Simulation summary

VYO$_4$ (#141)
functional: revPBE
lattice constant a: 7.248 Å
lattice constant c: 6.346 Å
lab value: a = 7.123, c = 6.291 Å (zircon)

B1 LiBr
functional: r2SCAN+D3
electronic permittivity: 3.27
lab value: electronic permittivity = 3.2 (table mostly at 300 K)